Computed values

| compound | symmetry | system | functional | volume per atom [A^3/atom] |
|---|---|---|---|---|
| Mo2Nb2Se5Te3 | Pm, No. 6 | +0.8% [001] uniaxial strain | r2SCAN+rVV10 | 23.6 |